Computed values

r2SCANh run on BiIn26N27 (space group No. 216) finished: theoretical band gap = 0.24 eV
DFT-r2SCAN run on Mg2SnGeN4 (space group No. 31), point defect V(N)⁰ finished: change of the net moment by a vacancy = 1 μB
r2SCAN+U run on Gd2Ni2O5 (space group No. 123) finished: formation energy = -2.39 eV/atom
DFT-r2SCAN run on Pd3Bi2S2 (space group No. 199) finished: magnetic moment = 0.00 μB/atom